Computed values

Ba2TiO4 (P21/c), (010) surface by r²SCAN => ionization potential 4.5 eV
β-GeSe2 (P21/c), (001) surface by r2SCAN+rVV10 => ionization potential 6.0 eV
TlNdTe4 (P4/nbm), (001) surface by r2SCAN+rVV10 (remark: 4f levels left out) => ionization potential 3.6 eV
Cu18Sc17RhO36 (P-3m1, #164), (10-10)-oriented surface by r²SCAN => ionization potential 4.9 eV
KNa2CuO2 (I4mm), (110) surface by r2SCAN+rVV10 => ionization potential 1.9 eV
Ga2ZrI6 (R-3, #148), (0001)-oriented surface by r2SCAN+D4 => ionization potential 5.5 eV
Er2(SeO3)3 (P-1), (111) surface by r²SCAN (remark: 4f levels left out) => ionization potential 7.2 eV
Ag2MgSnSe4 (I-42m, #121), (001)-oriented surface by r2SCAN+rVV10 => ionization potential 5.4 eV